Simulation summary

BaAu5 (P6/mmm), crystal structure from r2SCAN by HSE06 + Boltzmann transport with a constant mean free path (remark: the same calculation in r2SCAN missed its lab check; a component's sign depends on the scattering that is assumed; so anisotropic that a polycrystal's value can lie far from the mean) -> low-field ordinary Hall constant at 295 K for a field applied along the a direction (positive if hole-like) -0.651 ×10⁻¹⁰ m³/C, normal Hall coefficient at 295 K in a weak magnetic field parallel to c (negative for n-type conduction) -4.10 ×10⁻¹⁰ m³/C, orientation-averaged normal Hall coefficient at 295 K (low field, negative for n-type conduction) -1.80 ×10⁻¹⁰ m³/C
titanium silicon carbide (Ti3SiC2) (P63/mmc), crystal structure from r2SCAN by r²SCAN + Boltzmann transport with a constant mean free path (remark: this method missed its lab check) -> low-field ordinary Hall constant at 295 K for a field applied along the a direction (positive if hole-like) -3.19 ×10⁻¹⁰ m³/C, normal Hall coefficient at 295 K in a weak magnetic field parallel to c (negative for n-type conduction) 2.11 ×10⁻¹⁰ m³/C, orientation-averaged normal Hall coefficient at 295 K (low field, negative for n-type conduction) -1.42 ×10⁻¹⁰ m³/C
SrNi12B6 (R-3m), crystal structure from r2SCAN by r²SCAN + Boltzmann transport with a constant mean free path (remark: this method missed its lab check; the bands' parts of the mean Hall coefficient nearly cancel, so unequal scattering could change even its sign) -> low-field ordinary Hall constant at 295 K for a field applied along the a direction (positive if hole-like) -1.30 ×10⁻¹⁰ m³/C, normal Hall coefficient at 295 K in a weak magnetic field parallel to c (negative for n-type conduction) -0.489 ×10⁻¹⁰ m³/C, orientation-averaged normal Hall coefficient at 295 K (low field, negative for n-type conduction) -1.03 ×10⁻¹⁰ m³/C
LaRuSi3 (I4mm), r2SCAN structure by LAK + Boltzmann transport with a constant relaxation time (remark: the same calculation in r2SCAN missed its lab check on Hall coefficients for a constant mean free path) -> low-field ordinary Hall constant at 295 K for a field applied along the a direction (positive if hole-like) 1.10 ×10⁻¹⁰ m³/C, normal Hall coefficient at 295 K in a weak magnetic field parallel to c (negative for n-type conduction) 1.72 ×10⁻¹⁰ m³/C, orientation-averaged normal Hall coefficient at 295 K (low field, negative for n-type conduction) 1.31 ×10⁻¹⁰ m³/C
Lu2Zn17 (R-3m), crystal structure from r2SCAN by r²SCAN+SOC + Boltzmann transport with a constant mean free path (remark: the same calculation in r2SCAN missed its lab check; the mean Hall coefficient's sign depends on the scattering that is assumed) -> low-field ordinary Hall constant at 295 K for a field applied along the a direction (positive if hole-like) 1.12 ×10⁻¹⁰ m³/C, normal Hall coefficient at 295 K in a weak magnetic field parallel to c (negative for n-type conduction) 3.20 ×10⁻¹⁰ m³/C, orientation-averaged normal Hall coefficient at 295 K (low field, negative for n-type conduction) 1.82 ×10⁻¹⁰ m³/C
Lu3Pt4 (R-3), crystal structure from r2SCAN by LAK + Boltzmann transport with a constant mean free path (remark: the same calculation in r2SCAN missed its lab check; the mean Hall coefficient's sign depends on the scattering that is assumed) -> low-field ordinary Hall constant at 295 K for a field applied along the a direction (positive if hole-like) 2.75 ×10⁻¹⁰ m³/C, normal Hall coefficient at 295 K in a weak magnetic field parallel to c (negative for n-type conduction) -2.29 ×10⁻¹⁰ m³/C, orientation-averaged normal Hall coefficient at 295 K (low field, negative for n-type conduction) 1.07 ×10⁻¹⁰ m³/C
Chevrel-phase SnMo6S8, crystal structure from r2SCAN by r²SCAN + Boltzmann transport with a constant relaxation time (remark: this method missed its lab check on Hall coefficients for a constant mean free path; the mean Hall coefficient's sign depends on the scattering that is assumed) -> low-field ordinary Hall constant at 295 K for a field applied along the a direction (positive if hole-like) -4.82 ×10⁻¹⁰ m³/C, normal Hall coefficient at 295 K in a weak magnetic field parallel to c (negative for n-type conduction) -1.13 ×10⁻¹⁰ m³/C, orientation-averaged normal Hall coefficient at 295 K (low field, negative for n-type conduction) -3.59 ×10⁻¹⁰ m³/C
BaMg2Ge2 (I4/mmm), crystal structure from r2SCAN by HSE06 + Boltzmann transport with a constant relaxation time (remark: the same calculation in r2SCAN missed its lab check on Hall coefficients for a constant mean free path; the mean Hall coefficient's sign depends on the scattering that is assumed) -> low-field ordinary Hall constant at 295 K for a field applied along the a direction (positive if hole-like) 14.2 ×10⁻¹⁰ m³/C, normal Hall coefficient at 295 K in a weak magnetic field parallel to c (negative for n-type conduction) 10.9 ×10⁻¹⁰ m³/C, orientation-averaged normal Hall coefficient at 295 K (low field, negative for n-type conduction) 13.1 ×10⁻¹⁰ m³/C
RhGa3 (P42/mnm), crystal structure from r2SCAN by r²SCAN+SOC + Boltzmann transport with a constant mean free path (remark: the same calculation in r2SCAN missed its lab check; a component's sign depends on the scattering that is assumed) -> low-field ordinary Hall constant at 295 K for a field applied along the a direction (positive if hole-like) 7.96 ×10⁻¹⁰ m³/C, normal Hall coefficient at 295 K in a weak magnetic field parallel to c (negative for n-type conduction) -27.3 ×10⁻¹⁰ m³/C, orientation-averaged normal Hall coefficient at 295 K (low field, negative for n-type conduction) -3.78 ×10⁻¹⁰ m³/C
ε-hafnium dihydride, crystal structure from r2SCAN by HSE06 + Boltzmann transport with a constant mean free path (remark: the same calculation in r2SCAN missed its lab check) -> low-field ordinary Hall constant at 295 K for a field applied along the a direction (positive if hole-like) -1.84 ×10⁻¹⁰ m³/C, normal Hall coefficient at 295 K in a weak magnetic field parallel to c (negative for n-type conduction) -8.64 ×10⁻¹⁰ m³/C, orientation-averaged normal Hall coefficient at 295 K (low field, negative for n-type conduction) -4.11 ×10⁻¹⁰ m³/C
LaAlSi2 (P-3m1), crystal structure from r2SCAN by HSE06 + Boltzmann transport with a constant relaxation time (remark: the same calculation in r2SCAN missed its lab check on Hall coefficients for a constant mean free path; so anisotropic that a polycrystal's value can lie far from the mean) -> low-field ordinary Hall constant at 295 K for a field applied along the a direction (positive if hole-like) 0.763 ×10⁻¹⁰ m³/C, normal Hall coefficient at 295 K in a weak magnetic field parallel to c (negative for n-type conduction) -6.03 ×10⁻¹⁰ m³/C, orientation-averaged normal Hall coefficient at 295 K (low field, negative for n-type conduction) -1.50 ×10⁻¹⁰ m³/C
La3Ni3Zn (Cmcm), r2SCAN-relaxed structure, a < b < c by HSE06 + Boltzmann transport with a constant mean free path (remark: the same calculation in r2SCAN missed its lab check; a component's sign depends on the scattering that is assumed) -> low-field ordinary Hall constant at 295 K for a field applied along the a direction (positive if hole-like) -3.63 ×10⁻¹⁰ m³/C, normal Hall coefficient at 295 K (low field along b, negative for n-type conduction) -0.910 ×10⁻¹⁰ m³/C, normal Hall coefficient at 295 K in a weak magnetic field parallel to c (negative for n-type conduction) -2.15 ×10⁻¹⁰ m³/C, orientation-averaged normal Hall coefficient at 295 K (low field, negative for n-type conduction) -2.23 ×10⁻¹⁰ m³/C